Computed values

formula & symmetry & method & first-step mass gain due to S uptake [%] \\
\hline
1T-cobalt ditelluride & - & DFT (r2SCAN) & 13.6 \\
NbRh$_{2}$Pd & R$\bar{3}$m, no. 166 & DFT (r2SCAN) & 1.6 \\